Calculated properties

Formula; Space group; Theory; Cohesive energy correction ΔE_coh from AFQMC [eV per atom]
BeLi₂O₂; Ibam; AFQMC on cohesion (against r²SCAN); -0.01
Sr₄SeS₃; C2/m; AFQMC on cohesion (against r²SCAN+rVV10); -0.18